First-principles data

EuHg (Pm-3m), (111) surface, ending in half a plane of Hg over Eu | r2SCAN | magnetic moment within the atomic spheres of the uppermost Eu atoms: 6.99 μ_B
tetragonal Ga<sub>2</sub>BiS<sub>4</sub> (P4/nnc), S-site vacancy (V<sub>S</sub>) | r2SCAN with HSE06 band edges | (2+/0) thermodynamic transition level above the valence band edge: 1.33 eV | (2+/0) thermodynamic transition level below the conduction band edge: 1.96 eV | (0/2-) thermodynamic transition level above the valence band edge: 2.26 eV | (0/2-) thermodynamic transition level below the conduction band edge: 1.03 eV
tetragonal ZnYAsO (P4/nmm), (1 0 2)-oriented surface, top layer ZnO, then As | r2SCAN | surface formation energy: 0.75 J m-2
orthorhombic AuBaSeF (Cmme), (1 1 1)-oriented surface, top layer half a plane of Au, then Se | r2SCAN | surface formation energy: 0.46 J m-2
trigonal Sr<sub>2</sub>BaO<sub>3</sub> (P-3m1), O-site vacancy (V<sub>O</sub>), site 2d at 1/3 2/3 0.82 | DD-RSH-CAM (remark: further charges may be stable) | (2+/+) thermodynamic transition level above the valence band edge: 3.34 eV | (2+/+) thermodynamic transition level below the conduction band edge: 2.23 eV | (+/0) thermodynamic transition level above the valence band edge: 4.93 eV | (+/0) thermodynamic transition level below the conduction band edge: 0.65 eV
Ba12V4O19 (C2/m), (001) surface, ending in half a plane of Ba2O over Ba | r2SCAN | magnetic moment within the atomic spheres of the uppermost V atoms: 0.79 μ_B
monoclinic ZrHfO<sub>4</sub> (Pc), W substituting for Hf (W<sub>Hf</sub>), an ordered alloy | PBE0 (remark: some electrons of W_Hf(-3) may be the host's own) | (-/3-) thermodynamic transition level above the valence band edge: 5.42 eV
orthorhombic AlCr<sub>2</sub>VB<sub>4</sub> (Pmmm), (0 0 1)-oriented surface, top layer half a plane of Al, then Cr | r2SCAN | mean of the two principal surface stresses (tension positive): 0.8 N/m